Calculated properties

CaPtP in P-3m1 by rev-vdW-DF2 (remark: doubtful) => average DOS within approximately ±0.4 eV of the Fermi level 0.507 states/eV per atom
C5Hf6 in R-3m, neutral V_C defect (3-fold site), 33-atom cell by r²SCAN => average DOS within approximately ±0.4 eV of the Fermi level 0.429 states/eV per atom
Fe9Mn2Pt in P2/m by PBEsol => average DOS within approximately ±0.4 eV of the Fermi level 1.111 states/eV per atom, spin polarisation in the vicinity of the Fermi level 18.40 %, largest on-site spin moment 2.385 μ_B
AlMo2N4W in P3m1 by r²SCAN+SOC => average DOS within approximately ±0.4 eV of the Fermi level 0.538 states/eV per atom
CaLaAgSi3 in Fmmm, neutral La vacancy, 24-atom cell by r²SCAN => average DOS within approximately ±0.4 eV of the Fermi level 0.284 states/eV per atom
Ge2PdY in C2/m, Ni_Pd defect, 1 in 8 by PBEsol (remark: doubtful: the cells may differ in a second way, such as a distortion that only some of them made, so their differences needn't come from the stated change) => average DOS within approximately ±0.4 eV of the Fermi level 0.334 states/eV per atom
CuIn3La3Pd2 in P31m, neutral Pd_In defect, 27-atom cell by PBEsol => average DOS within approximately ±0.4 eV of the Fermi level 0.612 states/eV per atom
GePbSr in Pnma by HSE06 => average DOS within approximately ±0.4 eV of the Fermi level 0.392 states/eV per atom
AlTa in I4_1/amd, Ge_Al defect, 1 in 18 by PBEsol => average DOS within approximately ±0.4 eV of the Fermi level 0.585 states/eV per atom
AuIn4Pd5 in P4/mmm, neutral V_Au defect, 40-atom cell by N12 => average DOS within approximately ±0.4 eV of the Fermi level 0.343 states/eV per atom
AuGaZr in P3m1, neutral V_Ga defect, 54-atom cell by PBEsol => average DOS within approximately ±0.4 eV of the Fermi level 0.457 states/eV per atom
Na2NiO4Pd in P2/m, Cu_Pd defect, 25% Cu by BLYP => average DOS within approximately ±0.4 eV of the Fermi level 0.292 states/eV per atom, spin polarisation in the vicinity of the Fermi level 33.38 %, total magnetic moment per cell 8.307 μ_B, largest on-site spin moment 1.276 μ_B
Ag2In in Pnma by MS1 => average DOS within approximately ±0.4 eV of the Fermi level 0.274 states/eV per atom
C5Hf2NbTi2 in R-3m, neutral Ti_Nb defect, 40-atom cell by r²SCAN+SOC => average DOS within approximately ±0.4 eV of the Fermi level 0.193 states/eV per atom
IrSc6Te2 in P31m, Cl_Te defect, 1 in 12 by r²SCAN+SOC => average DOS within approximately ±0.4 eV of the Fermi level 0.865 states/eV per atom
Al10Cu2Pt3 in I4/mmm by optB88-vdW => average DOS within approximately ±0.4 eV of the Fermi level 0.359 states/eV per atom